AgTi4C3 (No. 194), boron atom occupying a carbon lattice site (B_C) (site 2 of 2), dopant: B, 5.56%; MS-B86bl; density of states N(E) averaged over approximately EF ± 0.4 eV 0.442 states/eV per atom
LaYBC2 (I4mm), (100) surface, 11.2 Å film; HSE; density of states N(E) averaged over approximately EF ± 0.2 eV 0.337 states/eV per atom
GaZn2Au2Sc (No. 164), (11-20) slab, film 8.9 angstroms in thickness; HSE (remark: doubtful: it includes the strain energy of another functional's geometry); surface energy γ 0.94 J/m²
WCuAl (P3112), (0001) surface, 10.6 Å film; GGA-PBEsol; WF 4.59 eV